Calculated properties

According to DFT-LDA, HgTa2O6 in P4_2/mnm ((001)-plane biaxial strain: -1.5%) has a computed bandgap of 2.1 eV.
According to HSE06 hybrid DFT, BaCu2Se4 in I4_1/a has a computed bandgap of 0.0 eV.